{"formula": "β-Nb2N", "xc": "PBE", "density of states within about 0.2 eV of the Fermi level [states/eV per atom]": 0.403}
{"formula": "tetragonal Ru3Ag (110)", "sg": "P4/mmm, tetragonal", "case": "3.8-Å-thick slab", "xc": "PBEsol", "density of states within about 0.2 eV of the Fermi level [states/eV per atom]": 1.762}
{"formula": "orthorhombic RuRhCoAl3 (010)", "sg": "Amm2, orthorhombic", "case": "8.3-Å-thick slab", "xc": "PBEsol", "density of states within about 0.2 eV of the Fermi level [states/eV per atom]": 0.718}
{"formula": "fluorite-type AuIn2 (110)", "case": "4.6-Å-thick slab", "xc": "PBEsol", "remark": "doubtful", "density of states within about 0.2 eV of the Fermi level [states/eV per atom]": 0.537}
{"formula": "Sn", "case": "(001) thin film, ≈9 Å thick, Sn → Si substitution at the outermost Sn sites", "xc": "r2SCAN", "density of states within about 0.2 eV of the Fermi level [states/eV per atom]": 0.453}
{"formula": "tetragonal TiMoN", "sg": "I-4m2, tetragonal", "xc": "r2SCAN", "density of states within about 0.2 eV of the Fermi level [states/eV per atom]": 0.508}
{"formula": "delta′-NbN (11-20)", "sg": "P6_3/mmc, hexagonal", "case": "8.9-Å-thick slab", "xc": "optB86b-vdW", "density of states within about 0.2 eV of the Fermi level [states/eV per atom]": 0.404}
{"formula": "HfTiSi4", "sg": "Amm2", "case": "(010) surface, 3.6 Å film", "xc": "PBE", "density of states within about 0.2 eV of the Fermi level [states/eV per atom]": 1.127}
{"formula": "tetragonal FeS", "sg": "P4/nmm, tetragonal", "case": "2D slab, 2-layer", "xc": "PBE+D3(BJ)", "remark": "doubtful", "density of states within about 0.2 eV of the Fermi level [states/eV per atom]": 0.510}
{"formula": "SnSb", "sg": "P4/mmm", "case": "(100) surface, 12.4 Å film", "xc": "PW91", "density of states within about 0.2 eV of the Fermi level [states/eV per atom]": 0.659}
{"formula": "black As", "xc": "rSCAN", "density of states within about 0.2 eV of the Fermi level [states/eV per atom]": 0.053}
{"formula": "tetragonal YFe2B2 (100)", "sg": "I4/mmm, tetragonal", "case": "7.2-Å-thick slab", "xc": "vdW-DF-cx", "density of states within about 0.2 eV of the Fermi level [states/eV per atom]": 0.655, "spin polarisation near the Fermi level [%]": -30.45, "largest spin moment on one atom [μB]": 1.470}